Simulation summary

Q: What does harmonic transition-state theory on optB88-vdW//rev-vdW-DF2 give for the reaction Ni(CH2CHCH2)(Cp)* → Ni(cyclo[CCHCHCHCH])(CH2CHCH2)* + H* on Ni-terminated δ-Ni2Si(100) (axes b < a < c) precovered with 7.6 H per nm² (1.05 nm² surface supercell) (remark: the same calculation in rev-vdW-DF2 missed its lab check on clean surfaces' barriers; the layer rearranges into a higher form than its reference, and a lower one may exist; DFT didn't follow the whole path; may be too fast, as any rise to the separated fragments isn't counted)?
A: The log10 of the reaction probability per collision from the gas (300 °C, if the layer doesn't block it) is -0.8.

Q: What does harmonic transition-state theory on RPBE//rev-vdW-DF2 give for the reaction AlH(CH3)2* → AlH(CH3)* + CH3* on Al/Co-terminated CoAl(110) precovered with 6.6 CH3 per nm² (0.91 nm² cell) (remark: the saddle has no imaginary mode on a rigid slab; the layer rearranges into a higher form than its reference, and a lower one may exist)?
A: The log10 of the reaction probability per collision from the gas (300 °C, if the layer doesn't block it) is -13.5.